Computed values

Compound	System	Method	Remark	Result
gaseous (cyclopentadienyl)tris(dimethylamido)zirconium (ZrCp(NMe2)3)	C atom (bonded to 3 H and N; one of 6 alike), single molecule in vacuum	r²SCAN+rVV10	-	C-H bond length (min) 1.09 Å; longest C–H bond 1.10 Å; r(C-N) 1.45 Å
(101) surface of α-cristobalite SiO2 with a single-silanol density of 4.9 nm⁻²	C atom (in a molecule with no bond to the surface; bonded to 2 H and 2 C; one of 2 alike) of intact adsorbed BuSH, surface coverage 0.61 nm⁻²	r²SCAN+rVV10	-	C-H bond length (min) 1.09 Å; longest C–H bond 1.10 Å; d_C-C 1.53 Å; z coordinate relative to the highest non-hydrogen atom of the slab without adsorbate 2.3 Å
bare MgO (100) substrate	C atom (bonded to 3 H and O) of intact adsorbed MeOH, surface coverage 0.71 nm⁻²	r²SCAN+rVV10	-	C-H bond length (min) 1.09 Å; longest C–H bond 1.10 Å; r(C-O) 1.42 Å; z coordinate relative to the highest non-hydrogen atom of the slab without adsorbate 3.1 Å
hydroxylated monoclinic HfO2 (001) facet with 7.6 μ-OH groups per nm²	C atom (in C8H25HfN4; bonded to 3 H and N; C-N 1.47 Å; one of 2 alike) of reacted Hf(NMe2)4 (turned into C8H25HfN4 (with H from the slab, on Hf and O)), surface coverage 0.95 nm⁻²	r²SCAN+rVV10	other products may be lower	C-H bond length (min) 1.08 Å; longest C–H bond 1.10 Å; z coordinate relative to the highest non-hydrogen atom of the slab without adsorbate 1.5 Å
pristine rutile TiO2(110)	C atom (in C6H18HfN3; bonded to 3 H and N; one of 6 alike) of the adsorbed product of the step Hf(NMe2)4 → Hf(NMe2)3* + NMe2*, surface coverage 0.87 nm⁻²	r²SCAN+rVV10	the product may have lower forms	C-H bond length (min) 1.08 Å; longest C–H bond 1.10 Å; r(C-N) 1.48 Å; z coordinate relative to the highest non-hydrogen atom of the slab without adsorbate 1.8 Å
bare (110)-oriented molybdenum surface	C atom (bonded to 3 H and N; one of 6 alike) of intact adsorbed HfCp(NMe2)3, surface coverage 0.89 nm⁻²	r²SCAN+rVV10	-	C-H bond length (min) 1.09 Å; longest C–H bond 1.12 Å; r(C-N) 1.46 Å; z coordinate relative to the highest non-hydrogen atom of the slab without adsorbate 2.8 Å
bare wurtzite ZnO(10-10)	C atom (in C3H9Si; bonded to 3 H and Si; one of 3 alike) of the adsorbed product of the step SiMe3(NMe2) → SiMe3* + NMe2*, coverage 0.75 per nm²	r²SCAN+rVV10	the product may have lower forms	C-H bond length (min) 1.09 Å; longest C–H bond 1.10 Å; r(C-Si) 1.88 Å; z coordinate relative to the highest non-hydrogen atom of the slab without adsorbate 2.3 Å
bare a-InGaZnO4	C atom (in C8H24N4Ta; bonded to 3 H and N; one of 8 alike) of the adsorbed product of the step Ta(NMe2)5 → Ta(NMe2)4* + NMe2*, surface coverage 0.86 nm⁻²	r²SCAN+rVV10	one small patch, and a learned potential made the glass; the product may have lower forms	C-H bond length (min) 1.09 Å; longest C–H bond 1.10 Å; r(C-N) 1.48 Å; z coordinate relative to the highest non-hydrogen atom of the slab without adsorbate -0.3 Å
pristine α-Al2O3(0001)	C atom (bonded to 3 H and C) of intact adsorbed acetic acid, surface coverage 0.73 nm⁻²	r²SCAN+rVV10	at best metastable, as a reacted form is lower	C-H bond length (min) 1.09 Å; longest C–H bond 1.10 Å; d_C-C 1.47 Å; z coordinate relative to the highest non-hydrogen atom of the slab without adsorbate 2.6 Å
bare NiSi(010), in the setting Pnma, whose b is the shortest axis	C atom (bonded to 2 H, C and Ga; one of 2 alike) of intact adsorbed GaEt3, coverage 0.89 per nm²	r²SCAN+rVV10	the thin slab distorts; the surface is metastable, as it has a lower form; partly dissociated, with a bond stretched by over 18%; at best metastable, as a reacted form is lower	C-H bond length (min) 1.09 Å; longest C–H bond 1.10 Å; d_C-C 1.52 Å; r(C-Ga) 1.99 Å; z coordinate relative to the highest non-hydrogen atom of the slab without adsorbate 3.4 Å
β-Si3N4(0001) (6.0 NH2/nm², 6.0 NH/nm²)	C atom (in C9H17N2Zr; bonded to 3 H and N; one of 4 alike) of the adsorbed product of the step N-H* + ZrCp(NMe2)3 → N-Zr(C5H5)(NMe2)2* + HNMe2, surface coverage 0.67 nm⁻²	r²SCAN+rVV10	the product may have lower forms	C-H bond length (min) 1.09 Å; longest C–H bond 1.10 Å; r(C-N) 1.45 Å; z coordinate relative to the highest non-hydrogen atom of the slab without adsorbate 2.7 Å
hydroxylated monoclinic ZrO2 (-111) facet with 4.5 μ-OH groups per nm²	C atom (in C6H18N3Zr; bonded to 3 H and N; one of 6 alike) of the adsorbed product of the step O-H* + Zr(NMe2)4 → O-Zr(NMe2)3* + HNMe2, surface coverage 0.75 nm⁻²	r²SCAN+rVV10	the product may have lower forms	C-H bond length (min) 1.09 Å; longest C–H bond 1.10 Å; r(C-N) 1.46 Å; z coordinate relative to the highest non-hydrogen atom of the slab without adsorbate 1.7 Å
clean Si(100)-p(2×2) with buckled dimers	C atom (in C2H6N; bonded to 3 H and N; one of 2 alike) of the adsorbed product of the step SiMe3(NMe2) → SiMe3* + NMe2*, surface coverage 0.85 nm⁻²	r²SCAN+rVV10	the product may have lower forms	C-H bond length (min) 1.09 Å; longest C–H bond 1.10 Å; r(C-N) 1.45 Å; z coordinate relative to the highest non-hydrogen atom of the slab without adsorbate 1.8 Å
OH-terminated 4H-SiC(0001) (one OH per surface Si atom)	C atom (in C6H18HfN3; bonded to 3 H and N; one of 6 alike) of the adsorbed product of the step O-H* + Hf(NMe2)4 → O-Hf(NMe2)3* + HNMe2, surface coverage 1.02 nm⁻²	r²SCAN+rVV10	an idealized termination; the product may have lower forms	C-H bond length (min) 1.09 Å; longest C–H bond 1.10 Å; r(C-N) 1.46 Å; z coordinate relative to the highest non-hydrogen atom of the slab without adsorbate 2.7 Å
Ru(0001)-(2×2) with 0.25 ML of O in hcp sites	C atom (bonded to 2 H and 2 C; one of 2 alike) of intact adsorbed trimethyl(pyrrolidino)silane, surface coverage 0.99 nm⁻²	r²SCAN+rVV10	-	C-H bond length (min) 1.09 Å; longest C–H bond 1.10 Å; shortest C–C bond length 1.53 Å; longest C–C bond 1.54 Å; z coordinate relative to the highest non-hydrogen atom of the slab without adsorbate 2.6 Å
gaseous tris(dimethylamido)aluminium (Al(NMe2)3)	C atom (bonded to 3 H and N; one of 6 alike), isolated molecule	r²SCAN+rVV10	-	C-H bond length (min) 1.09 Å; longest C–H bond 1.10 Å; r(C-N) 1.45 Å
bare RuAl (110) substrate	C atom (bonded to 3 H and C) of intact adsorbed HNEtMe, surface coverage 1.00 nm⁻²	r²SCAN+rVV10	-	C-H bond length (min) 1.09 Å; longest C–H bond 1.11 Å; d_C-C 1.51 Å; z coordinate relative to the highest non-hydrogen atom of the slab without adsorbate 3.1 Å
bare NiAl(110)	C atom (bonded to 3 H and Al; one of 2 alike) of intact adsorbed AlMe3, coverage 1.08 per nm²	r²SCAN+rVV10	-	C-H bond length (min) 1.09 Å; longest C–H bond 1.10 Å; r(C-Al) 1.98 Å; z coordinate relative to the highest non-hydrogen atom of the slab without adsorbate 3.2 Å
clean C54-TiSi2(001) slab	C atom (bonded to 2 H and C, and to Si and Ti of the surface; one of 2 alike) of intact adsorbed C2H4, surface coverage 0.64 nm⁻²	r²SCAN+rVV10	the thin slab distorts; the surface is metastable, as it has a lower form	C-H bond length (min) 1.10 Å; longest C–H bond 1.12 Å; d_C-C 1.52 Å; r(C_ads–Si_surf) 1.96 Å; r(C_ads–Ti_surf) 2.75 Å; z coordinate relative to the highest non-hydrogen atom of the slab without adsorbate 1.8 Å
bare (111)-oriented copper surface	C atom (bonded to 3 H and N; one of 6 alike) of intact adsorbed SiH(NMe2)3, surface coverage 1.14 nm⁻²	r²SCAN+rVV10	-	C-H bond length (min) 1.09 Å; longest C–H bond 1.11 Å; r(C-N) 1.45 Å; z coordinate relative to the highest non-hydrogen atom of the slab without adsorbate 3.2 Å
gaseous acetic acid (AcOH)	C atom (bonded to 3 H and C), isolated molecule	r²SCAN+rVV10	-	C-H bond length (min) 1.08 Å; longest C–H bond 1.09 Å; d_C-C 1.50 Å
bare GaN(10-10)	C atom (in C2H6N; bonded to 3 H and N; one of 2 alike) of the adsorbed product of the step Hf(NMe2)4 → Hf(NMe2)3* + NMe2*, coverage 1.01 per nm²	r²SCAN+rVV10	the product may have lower forms	C-H bond length (min) 1.08 Å; longest C–H bond 1.10 Å; r(C-N) 1.47 Å; z coordinate relative to the highest non-hydrogen atom of the slab without adsorbate 2.3 Å
bare TiN (100) substrate	C atom (bonded to 3 H and N; one of 6 alike) of intact adsorbed HfCp(NMe2)3, surface coverage 0.86 nm⁻²	r²SCAN+rVV10	-	C-H bond length (min) 1.09 Å; longest C–H bond 1.10 Å; r(C-N) 1.46 Å; z coordinate relative to the highest non-hydrogen atom of the slab without adsorbate 2.7 Å
gaseous 1-dimethylamino-2-propanol (Hdmap)	C atom (bonded to 3 H and N; one of 2 alike), single molecule in vacuum	r²SCAN+rVV10	-	C-H bond length (min) 1.09 Å; longest C–H bond 1.10 Å; r(C-N) 1.45 Å